{"compound": "Ir3Sc/a-SiO2 stack", "method": "DFT (r2SCAN)", "remark": "a learned potential made the glass", "rigid work of separation [J/m2]": 1.465}
{"compound": "Be3W on amorphous SiO2", "method": "DFT (r2SCAN)", "remark": "a learned potential made the glass; the effective work function missed its lab check", "rigid work of separation [J/m2]": 1.901}
{"compound": "Hf3Be/a-SiO2 stack", "method": "DFT (r2SCAN)", "remark": "a learned potential made the glass", "rigid work of separation [J/m2]": 2.875}
{"compound": "Lu3W/a-SiO2 stack", "method": "DFT (r2SCAN)", "remark": "a learned potential made the glass; the effective work function missed its lab check", "rigid work of separation [J/m2]": 2.784}
{"compound": "MoTa on amorphous SiO2", "method": "DFT (r2SCAN)", "remark": "a learned potential made the glass", "rigid work of separation [J/m2]": 1.894}
{"compound": "BaTa/a-SiO2 stack", "method": "DFT (r2SCAN)", "remark": "a learned potential made the glass; the effective work function missed its lab check", "rigid work of separation [J/m2]": 2.096}
{"compound": "Be/a-SiO2 stack", "method": "DFT (r2SCAN)", "remark": "a learned potential made the glass", "rigid work of separation [J/m2]": 1.710}
{"compound": "Lu3Al/a-SiO2 stack", "method": "DFT (r2SCAN)", "remark": "a learned potential made the glass; the effective work function missed its lab check", "rigid work of separation [J/m2]": 3.322}
{"compound": "TaW/a-SiO2 stack", "method": "DFT (r2SCAN)", "remark": "a learned potential made the glass", "rigid work of separation [J/m2]": 2.052}
{"compound": "Lu on amorphous SiO2", "method": "DFT (r2SCAN)", "remark": "a learned potential made the glass; the effective work function missed its lab check", "rigid work of separation [J/m2]": 3.404}
{"compound": "NbTi/a-SiO2 stack", "method": "DFT (r2SCAN)", "remark": "a learned potential made the glass; the effective work function missed its lab check", "rigid work of separation [J/m2]": 2.639}
{"compound": "HfW/a-SiO2 stack", "method": "DFT (r2SCAN)", "remark": "a learned potential made the glass", "rigid work of separation [J/m2]": 2.758}
{"compound": "LuNb on amorphous SiO2", "method": "DFT (r2SCAN)", "remark": "a learned potential made the glass", "rigid work of separation [J/m2]": 2.486}
{"compound": "Fe3Ir on amorphous SiO2", "method": "DFT (r2SCAN)", "remark": "a learned potential made the glass", "rigid work of separation [J/m2]": 1.409}
{"compound": "Zr3W/a-SiO2 stack", "method": "DFT (r2SCAN)", "remark": "a learned potential made the glass; the effective work function missed its lab check", "rigid work of separation [J/m2]": 2.701}
{"compound": "Hf3Ta on amorphous SiO2", "method": "DFT (r2SCAN)", "remark": "a learned potential made the glass; the effective work function missed its lab check", "rigid work of separation [J/m2]": 3.223}